Simulation summary

Compound  Space group  System  Functional  E_form (mid-gap Fermi level, growth conditions favoring the defect) [eV]  Interstitial formation energy at mid-gap (elemental reference) [eV]
rhombohedral CdGa4Sb4S  R3m  interstitial N (N_i)  the study of a defect (r2SCAN+rVV10, against HSE06's band edges)  3.20  2.17